## ordered Hf0.5Zr0.5O2 (Pc, monoclinic), nearest-neighbor H_i–W_Hf pair, orthorhombic (polar), alternately stacked (001) planes of Hf and Zr, defect charge -1, C1 point symmetry
r²SCAN results
hydrogen–tungsten bond distance in the defect center: 1.706 Å
net integrated spin magnetization: 2 Bohr magnetons